Computed values

[r²SCAN+rVV10 with HSE06 band edges] CaF2(110)/K2SO4(001) heterojunction: VBO (film − the substrate) = -1.98 eV, CBO (film − the substrate) = -0.0669 eV
[r²SCAN+rVV10] Hf5Si3(10-10) deposited on NaCl(110): shortest interfacial contact distance = 2.62 Å, interface dipole Δ = 1.56 eV
[r²SCAN+rVV10] cubic ZnS(110) deposited on CuGaS2(110): work of separation = 1.34 J/m², shortest interfacial contact distance = 2.27 Å, interface dipole Δ = -0.183 eV
[r²SCAN+rVV10 with HSE06 band edges] SnO(001)/La2Si2O7(011) heterojunction: VBO (film − the substrate) = 1.82 eV, CBO (film − the substrate) = -4.89 eV
[r²SCAN+rVV10 with HSE06 band edges] hexagonal BN(0001)/SrAu2O4(110) heterojunction: VBO (film − the substrate) = -0.288 eV, CBO (film − the substrate) = 2.10 eV
[r²SCAN+rVV10] Ti2O(0001) deposited on AlSb(111)A, lattice match 2: shortest interfacial contact distance = 2.67 Å, interface dipole Δ = 1.09 eV
[r²SCAN+rVV10 with HSE06 band edges] Y2GeO5(20-1)/cubic ZnS(110) heterojunction: VBO (film − the substrate) = -1.47 eV, CBO (film − the substrate) = 0.992 eV
[r²SCAN+rVV10 with HSE06 band edges] P42/mnm MgF2(100) on Pbcn MgTe2O5(010), fit 2: VBO (film − the substrate) = -4.34 eV, CBO (film − the substrate) = 2.02 eV